First-principles data

According to PBEsol, a single Ru adatom on Mo(110) with W in a quarter of its top layer (remark: not checked against measurements; the added element's arrangement is assumed) has a hopping diffusion barrier in the easiest direction of 0.888 eV. According to r2SCAN+rVV10, a Sn adatom on Co(0001) (remark: this method missed its lab check on barriers) has a hopping diffusion barrier in the easiest direction of 0.098 eV. At the r2SCAN+rVV10 level, an Al adatom on W(110) (remark: this method missed its lab check on barriers) shows a hopping diffusion barrier in the easiest direction of 0.598 eV. At the r2SCAN+rVV10 level, a Si adatom on Ru(0001) (remark: this method missed its lab check on barriers) shows a hopping diffusion barrier in the easiest direction of 0.377 eV.